[PET-OMat-S (machine-learned potential)] ScTiSi in #129: bulk modulus = 97 GPa
[PET-OMat-S (machine-learned potential)] AlGa4Sb3Se3 in #25: bulk modulus = 32 GPa